TMSCl adsorbed on the clean Ru(0001) surface, molecular adsorption, coverage 0.99 nm⁻²
functional: rev-vdW-DF2
remark: at best metastable, as a reacted form is lower in r2SCAN+rVV10
shortest bond from adsorbate Cl to surface Ru: 2.55 Å